Calculated properties

Compound & Symmetry & Functional & Least direct gap within one spin by G0W0 from r2SCAN [eV] & Splitting of the conduction edge between the spins by G0W0 from r2SCAN [eV] & Band gap by G0W0 from r2SCAN [eV] & Splitting of the valence edge between the spins by G0W0 from r2SCAN [eV] \\
\hline
FeRb$_{3}$F$_{6}$ & Fm$\bar{3}$m & G0W0@r²SCAN & 8.28 & 1.22 & 6.82 & 1.94 \\